DFT results

fluorinated monoclinic HfO2(001), with 7.6 bridging F per nm², Cl atom (bonded to Ti; Cl-Ti 2.19 Å) of intact adsorbed TiCl4, coverage 0.95 per nm² by r2SCAN ΔSCF on r2SCAN+rVV10 geometries (remark: its lab check passed, but had no case like this; one of several forms of this termination; the surface is metastable, as it has a lower form) -> Cl 2p3/2 binding energy (referenced to the vacuum level of the adsorbate-free surface, calibrated to one measured line) 204.37 eV